First-principles data

Within PET-OMat-S (machine-learned potential), V6Al2C (Immm) (remark: doubtful) is found to have a G_VRH of 74.10 GPa, a Hill Young's modulus EH of 195.7 GPa, an isotropic Poisson ratio (VRH) of 0.320, an isotropic aggregate VP of 7.315 km s⁻¹, a polycrystalline transverse sound velocity of 3.760 km s⁻¹ and an elastic-constant Debye temperature TD of 532.1 K.
Within r2SCAN+rVV10, Pb2Sn2HgS5 (Cm) (-0.75% biaxial strain in the (010) plane) is found to have a computed band gap Eg of 0.6 eV.
the lutetium aluminum gallium nitride Lu2Al2GaN5 (R-3m) (uniaxial strain ∥ [1-100]: -2.4%) was studied in PBEsol, where its static k value equals 40.
SeSr3Te2 (P-3m1) was studied in PET-MAD-S 1.6 (machine-learned potential), where its elastic tensor component C44 equals 30.90 GPa, its isotropic Poisson ratio (VRH) equals 0.240, its isotropic aggregate VP equals 3.865 km s⁻¹, its polycrystalline transverse sound velocity equals 2.260 km s⁻¹ and its elastic-constant Debye temperature TD equals 227.8 K.